Calculations on the trigonal HgBi2 (11-20) surface (P-3m1) (d_slab = 9.0 Å) with DFT (r2SCAN) yield a specific surface energy of 0.28 J/m².
With DFT (LDA), we obtain for Bi2Sb2S2TeSe3 (Cm) a harmonic average of the effective mass of holes over crystal directions of 0.859 m_e.
With SOGGA11, we obtain for monoclinic BaZn2Al2Ga3 (Cm) a calculated band-gap energy of 0.00 eV.
Calculations on a neutral Cd vacancy (site 5 of 6) in Cd6ZnTe7 (R3m) (42-atom cell, from the pure elements) with mBEEF (remark: doubtful: it includes the strain energy of another functional's geometry) yield a defect formation enthalpy ΔH_f of 2.72 eV.
With DFT (r2SCAN), we obtain for Ta on the Nb site in L10 NbIr (site fraction 1/16) a DOS near E_F (about ±0.4 eV) of 0.787 states/eV per atom.
With DFT-PBEsol, we obtain for hexagonal Sc6Sb2P (P-62m) an E_form of -0.94 eV per atom.
With DFT-PBEsol, we obtain for trigonal NbTi2SiC4 (P3m1) an E_form of -0.06 eV per atom.
With DFT (r2SCAN), we obtain for Ga on the Ge site (site 1 of 2) in tetragonal YGe2NbO8 (I-4m2) (site fraction 1/8) a substitution energy E_sub of 1.65 eV.
Calculations on Cu on the Pd site in cubic SrPd4In (F-43m) (site fraction 1/16) with r2SCAN+rVV10 yield a DOS near E_F (about ±0.4 eV) of 0.386 states/eV per atom.
Calculations on a neutral Sc antisite on the Ge site in tetragonal ScCoNiGe2 (I-4m2) (25-atom supercell, elemental reference states) with DFT (r2SCAN) yield a defect formation enthalpy ΔH_f of 2.01 eV.
With r2SCAN+SOC, we obtain for the orthorhombic Sc2SbSe (0 0 1) surface (Pnma) (d_slab = 6.7 Å) a work function of 2.14 eV.
With rVV10, we obtain for a sheet of PtV2S6 (C2/m) (2 layers) a DOS near E_F (about ±0.2 eV) of 0.197 states/eV per atom.
Calculations on a neutral Ga vacancy (site 2 of 2) in trigonal InGa2Al3P6 (P3m1) (48-atom supercell, elemental reference states) with DFT-PBEsol yield a defect formation enthalpy ΔH_f of 4.24 eV.
Calculations on P on the N site in cubic V3Ga2N (P4_132) (site fraction 1/4) with DFT (LDA) yield a DOS near E_F (about ±0.4 eV) of 0.687 states/eV per atom.
Calculations on HfZrS3Se (C2/m) with r2SCAN+rVV10 yield a harmonic average of the effective mass of holes over crystal directions of 0.756 m_e.
With r2SCAN+rVV10, we obtain for the (010) surface of ZnBi2O4 (C2/m) (8.5 Å film) a specific surface energy of 0.86 J/m².
Calculations on Mg substituting for Ta (site 2 of 2) in SrTa4O11 (P6322) (1 in 8) with optB88-vdW yield a total spin moment per cell of 2.994 μB and a largest local spin magnetic moment μ_spin of 0.565 μB.
Calculations on trigonal ordered AlP0.25As0.75 (P3m1) with PET-OMat-S (machine-learned potential) yield an E_form of -0.51 eV per atom.
With r2SCAN+rVV10, we obtain for a neutral Si vacancy in tetragonal BeNi2Si (P4/mmm) (cell size N_atoms = 32) a DOS near E_F (about ±0.4 eV) of 0.476 states/eV per atom.
With hybrid DFT (HSE06), we obtain for tetragonal IrCoPtAl (P4mm) a calculated band-gap energy of 0.00 eV.
Calculations on Lu substituting for Y in Y2Si2O7 (P21/m) (1 in 8) with TPSS (remark: doubtful: it includes the strain energy of another functional's geometry) yield a substitution energy E_sub of 0.13 eV.
With DFT-PBEsol, we obtain for the tetragonal SmAuBi2 (1 0 0) surface (P4/nmm) (d_slab = 4.6 Å) a net magnetic moment μ of 1.43 μB/atom.
Calculations on the (101) surface of CaLaCo4Ge4 (P4/mmm) (7.4 Å film) with DFT (r2SCAN) yield a calculated band-gap energy of 0.00 eV.
Calculations on the monoclinic Ti3InN (0 1 0) surface (C2/m) (d_slab = 8.3 Å) with hybrid DFT (HSE06) yield a work function of 3.77 eV.
With MS-PBEl, we obtain for orthorhombic Zr5CN4 (Immm) a DOS near E_F (about ±0.4 eV) of 0.300 states/eV per atom.
Calculations on Y on the Sc site in orthorhombic LaLuSc2O6 (Imm2) (site fraction 1/6) with DFT (r2SCAN) yield a substitution energy E_sub of 0.71 eV.
Calculations on I on the Te site in rhombohedral ZnSb2Te (R3m) (site fraction 1/7) with r2SCAN+D4 yield a calculated ε(lowest unoccupied) − ε(highest occupied) of 0.000 eV.
With rSCAN, we obtain for Bi on the As site in triclinic arsenic telluride (P-1) (site fraction 1/18) (remark: doubtful: it includes the strain energy of another functional's geometry) a substitution energy E_sub of -0.54 eV.
With r2SCAN+D3(BJ), we obtain for Ti2Pd2GaBi (I-42d) a harmonic average of the effective mass of holes over crystal directions of 0.907 m_e.
With DFT (LDA), we obtain for a neutral Ni vacancy (4-fold site) in tetragonal CuNi5Te8 (I-4m2) (cell size N_atoms = 28) a DOS near E_F (about ±0.4 eV) of 0.630 states/eV per atom.
Calculations on As on the Bi site in monoclinic AuInBi (C2/m) (site fraction 1/8) with hybrid DFT (HSE06) (remark: doubtful: it includes the strain energy of another functional's geometry) yield a substitution energy E_sub of 0.53 eV.
With DFT-PBEsol, we obtain for a neutral Sr antisite on the Pt site in tetragonal SrPt2Cd4 (P4_2/mnm) (28-atom supercell, elemental reference states) a defect formation enthalpy ΔH_f of 1.95 eV.